Compound & System & Theory & Remark & Result \\
\hline
the reaction AlH* → Al* + H* on Al-terminated θ-CuAl2(001) & - & harmonic transition-state theory on optB88-vdW//rev-vdW-DF2 & the same calculation in rev-vdW-DF2 missed its lab check on barriers & log10 of the forward rate coefficient in s⁻¹ at 200 °C 9.1; log10 of the forward rate coefficient in s⁻¹ at 300 °C 9.8; log10 of the forward rate coefficient in s⁻¹ at 400 °C 10.4; base-10 logarithm of the per-site reverse rate constant in s⁻¹ at 300 °C and unit coverages 9.6 \\
H$_2$S adsorbed on fluorinated anatase TiO$_2$(101), with 5.2 terminal F and 5.2 bridging F per nm² & intact molecule, surface coverage 0.86 nm^-2 & r2SCAN+rVV10 & the gap nearly closes, so it's sensitive to the cell and method & E$_{def}$(surface) 0.01 eV; adsorbate distortion energy 0.00 eV; interaction energy between the distorted adsorbate and distorted surface -0.25 eV; ΔE$_c$,nl on adsorption (nonlocal dispersion term) -0.13 eV; change in zero-point vibrational energy on adsorption 0.04 eV; highest harmonic ν̃ of the adsorbate 2711 1/cm \\